Computed values

formula & symmetry & case & method & surface energy [J/m2] \\
\hline
hexagonal Ru$_{3}$Mo(0001) slab & P6$_{3}$/mmc & 4.3-Å-thick slab & PBEsol & 2.7 \\
orthorhombic NbTaAsP(010) slab & Imm2 & 6.9-Å-thick slab & PBE & 2.4 \\